First-principles data

We ran r²SCAN+rVV10 on a vacuum-separated ZrO2 (110) slab containing 6 cation planes and constructed from the tetragonal structure (space group P42/nmc) (orientation given for a 3.6 × 3.6 × 5.2 Å bulk cell, each surface carrying 1 adsorbed HF per 26 Å²) (remark: the same calculation in HSE06 missed its lab check; it may have no barrier to the lower form; sensitive to the arrangement of H; only metastable; the k-mesh can miss a band edge) and found that its ionisation energy from the bulk band edge (mean of both faces) is 8.05 eV.
We ran one-shot HSE06 on r²SCAN+rVV10 orbitals and geometries on a free-standing (111) film of 8 cation layers cut from polar orthorhombic (Pca21) HfO2 (polar axis c, with 4 × (O replaced by 2 F) on each face per 45 Å² cell) (remark: this method missed its lab check; the k-mesh can miss a band edge) and found that its IE from the bulk valence band edge (P⁺ face) is 8.56 eV and its E_vac − E_VBM(bulk) at the negative polar surface is 10.92 eV.
We ran r²SCAN+rVV10 on a vacuum-separated Hf0.5Zr0.5O2 (211) slab containing 5 cation planes and constructed from the antipolar orthorhombic structure (space group Pbca) (indexing cell: 10.0 × 5.2 × 5.1 Å, cation order: alternating Hf/Zr planes, adsorbates: none) (remark: not checked against measurements; the k-mesh can miss a band edge) and found that its surface ionization potential on the side where the vacuum level lies higher is 7.07 eV, its E_vac − E_VBM at the surface with the lower E_vac is 7.02 eV, its E_vac − E_CBM at the surface with the higher vacuum level is 2.99 eV, its EA (lower-vacuum-level face) is 2.94 eV and its calculated bandgap energy (counting any surface states) is 4.08 eV.